According to PBE+U, CuVOTe [P4/nmm] has a net spin moment of 0.53 μ_B/atom.
According to DFT (PBEsol), Re2Pb [I4/mmm] has a ρ of 17.68 g/cm³, an average nearest-neighbor distance of 2.701 Å, a length of lattice vector a of 2.996 Å, a c of 12.13 Å and an average nearest-neighbor distance at the 14-coordinate Pb site of 3.186 Å.
At the DFT (PBE) level, MgPtAs2 [R3m] shows an E_form of -0.10 eV per atom.
At the r2SCAN meta-GGA level, Ta3AlC2 MAX phase shows a DOS within ~0.4 eV of EF of 0.171 states/eV per atom.
According to DFT (PBE), Heusler VCo2Si has a length of lattice vector a of 5.683 Å, a ρ of 7.124 g/cm³ and an average nearest-neighbor distance of 2.461 Å. Experiment gives it a = 5.657 Å (Heusler).
According to DFT (PBE), KCuI3 [P63/mmc] (remark: without LO-TO splitting) has an ω_max(Γ) of 141 cm-1.
According to PET-OMat-S (machine-learned potential), HfZrN2 [Pmmn] (remark: without LO-TO splitting) has an ω_max(Γ) of 627 cm-1.
At the r2SCAN meta-GGA level, Sn2ZnO3 [C2/m] (biaxially strained by +1% in the (001) plane) shows a maximum first-shell bond length around tin of 2.214 Å and a lattice strain Δd/d0 of the (001) planes of -0.130 %.
According to LAK, HfCo2NiSi4 [Pm] (same cell size and shape as HfPt2NiSi4) has a DOS within ~0.2 eV of EF of 0.583 states/eV per atom.
According to DFT-LDA, perite (PbBiO2Cl) (remark: without LO-TO splitting) has an ω_max(Γ) of 537 cm-1.
According to r2SCAN+SOC, Ta2Cl [C2/m] has a DOS within ~0.2 eV of EF of 0.684 states/eV per atom and a mean Fermi velocity ⟨vF⟩ of 3.850 10⁵ m/s.
According to DFT (PBEsol), MoPb2 [P6422] (uniaxially strained by -0.75% along [1-100]) has a mean atomic volume of 21.4 A^3/atom.
According to r2SCAN+D3(BJ)-ATM, InOH [Fddd] has a directionally averaged hole effective mass (harmonic mean) of 0.662 mₑ.
According to PET-OMAD-S (machine-learned potential), Al5B2As7 [R3m] has an E_form of -0.14 eV per atom.
At the DFT (PBEsol) level, InAlO3 [P63/mmc] shows a mean atomic volume of 10.9 A^3/atom.
At the PET-OMat-S (machine-learned potential) level, TaVFe2 [P4/mmm] shows a single-crystal elastic constant C44 of 71.30 GPa, an isotropic Poisson ratio (VRH) of 0.342, a vL (polycrystal) of 5.308 km s⁻¹, a transverse acoustic velocity vT in polycrystalline form of 2.603 km s⁻¹ and a θD from elastic constants of 370.9 K.